Computed values

## Si(100)-(2×1), with one OH and one H on each dimer, and every OH on the same side of the row, MoCl5 adsorbed on a full inhibitor layer of (dimethylamino)trimethylsilane (bound by SiMe3(NMe2) + H* → SiC3H9* + C2H7N; 3.4 per nm²), 1.18 nm² cell, gas at 10 Pa
transition-state theory on optB88-vdW//r2SCAN+rVV10 results
remark: not checked against measurements; with estimated vibrations
log10 of the equilibrium fractional coverage by the intact molecule, ignoring reactions (400 °C): -7.5

## clean (100)-oriented TiN surface, reaction C2H6ClSi* → CH3* + CH3ClSi* at a full inhibitor layer of dichlorodimethylsilane (bound by SiMe2Cl2 → SiC2H6Cl* + Cl*; 1.7 per nm²), in-plane cell area 1.78 nm²
transition-state theory on optB88-vdW//r2SCAN+rVV10 results
remark: r2SCAN+rVV10 missed its lab check on layers' densities and losses; faster ways of decomposing weren't searched; the product can fall back, so it assumes a further step that takes 1 s; the products may lie far above their lowest places; with estimated vibrations
log10 of the net rate per site in s⁻¹, ignoring competing reactions (150 °C): -15.2
log10 of the net rate per site in s⁻¹, ignoring competing reactions (250 °C): -12.4
log10 of the net rate per site in s⁻¹, ignoring competing reactions (350 °C): -10.4
log10 of the net rate per site in s⁻¹, ignoring competing reactions (450 °C): -9.0